First-principles data

formula & system & functional & remark & result \\
\hline
RhCp adsorbed on Rh(111) & - & rev-vdW-DF2 & this method missed its lab check & formation energy relative to Rh(s), CH4(g) and H2(g) 5.08 eV \\
MoCp(CO)(NO) adsorbed on Mo(110) & - & optB88-vdW//rev-vdW-DF2 & the same calculation in rev-vdW-DF2 missed its lab check & reaction energy of formation from solid molybdenum and the gases CH4, H2O, NH3 and H2 4.66 eV \\
fluorine interstitial defect in amorphous In-Ga-Zn oxide of metal composition In:Ga:Zn = 1:3:2 & at a site where it rests at charge -1 as a fluoride ion, with F bonded to Ga at 1.87 Å, Zn at 2.27 Å, Fermi level at the conduction band minimum, against ½F2 & hybrid DFT (HSE06) & a learned potential made the glass; not checked against measurements; one site in one model & charged-state formation energy (q = -1) -3.25 eV \\
cyclo-CH(O)CHCHCHCHCHCHCH_ads at the Cu(111) surface & - & optB88-vdW//rev-vdW-DF2 & the same calculation in rev-vdW-DF2 missed its lab check & ΔEf (vs. H2O(g), CH4(g), H2(g)) 9.96 eV \\
single N-for-O substitution in an amorphous oxide with cation composition In:Ga:Zn = 10:1:1 & mean over sites, Fermi level at the conduction band minimum, against ½N2 and ½O2 & HISS & a learned potential made the glass; not checked against measurements, and a related check on crystals missed & charged-state formation energy (q = +1) 5.71 eV; charged-state formation energy (q = -1) 4.11 eV \\
a-In2O3:F_i & mean over sites, Fermi level at the conduction band minimum, against ½F2 & HSE06 (relaxed in HSE06) & a learned potential made the glass; not checked against measurements & charged-state formation energy (q = -1) -2.77 eV \\
Al(C2H5)3F(ads) on Al3Ta(110) with Al termination & - & optB88-vdW//rev-vdW-DF2 & the same calculation in rev-vdW-DF2 missed its lab check & ΔE_form (ref. Al(s), CH4(g), HF(g), H2(g)) 0.76 eV \\
substitutional N on the O site in amorphous In-Ga-O (In:Ga = 2:1) & mean over sites, Fermi level at the conduction band minimum, against ½N2 and ½O2 & DFT (r2SCAN) & a learned potential made the glass; not checked against measurements, and a related check on crystals missed; a single hole may be bound too weakly & charged-state formation energy (q = 0) 4.65 eV \\